DFT results

Ce (111) bonded to β-YF3-structured YF$_{3}$ (111) was studied in r²SCAN+rVV10, where its spacing equals 1.81 Å. Cmcm CaAg(001) on F-43m ZnSe(110) was studied in r²SCAN+rVV10 (remark: this method failed a lab check: work of separation), where its work of separation equals 1.28 J/m².